Computed values

With PBEsol, we obtain for CdSnSSe (space group Pmmn) a ΔE_f of -0.46 eV per atom.

With r2SCAN, we obtain for Ca2MnO3Br (space group P4/nmm) (remark: not the ground state; doubtful: it includes the strain energy of another functional's geometry) a ΔE_f of -2.67 eV per atom.

Calculations on CoZnKH6 (space group P312) with SevenNet-0+D3(BJ) (machine-learned potential) (remark: doubtful) yield a ΔE_f of -0.18 eV per atom.

Calculations on Mg2Al3GaO8 (space group R-3m) with PBEsol yield a ΔE_f of -2.88 eV per atom.